At the HSE06@PBE level, the (111) surface plane of antifluorite K2PtBr6 (6.1 Å film) shows a calculated bandgap energy of 2.61 eV.
At the r²SCAN level, an In dopant on a Ge site (InGe) in Ge2SiN4 in No. 122 (1 in 8) shows a substitution energy E_sub of 2.16 eV.
According to GGA-PBEsol, a neutral O vacancy (VO) (site 1 of 4) in CdZn5O6 in No. 146 (24-atom cell) has an average nearest-neighbor outward relaxation at the defect site of -0.144 Å and a maximum host-atom displacement of 0.236 Å.
According to DFT-LDA, TiO2 in No. 139 has a unit-cell edge length a of 8.583 Å, a lattice constant c of 3.744 Å, a volumetric mass density of 3.846 g/cm^3, a mean nearest-neighbour distance of 1.837 Å and an average distance d_avg from Ti to the 4 nearest atoms of 1.861 Å. Experiment gives TiO2 (rutile, P42/mnm) a density of 4.26 g/cm³ (specific gravity).